Computed values

α-cristobalite SiO₂(101) surface with 4.9 single silanol groups/nm², reaction O-GeF3* + H2O → O-GeF2(OH)* + HF (co-reactant's ligand exchange; following O-H* + GeF4 → O-GeF3* + HF; the grafted Ge is bonded to one O of the surface), calculated in a cell of 1.63 square nanometers by rev-vdW-DF2//r²SCAN+rVV10 (remark: r2SCAN+rVV10 missed its lab check on barriers; a higher saddle may lie on the way) → activation energy from the adsorbed state 0.38 eV, barrier height measured from the separated reactants -0.35 eV, reverse barrier from the adsorbed products 0.37 eV, effective activation barrier E_eff (maximum height of any state above any preceding state, desorption included) 0.68 eV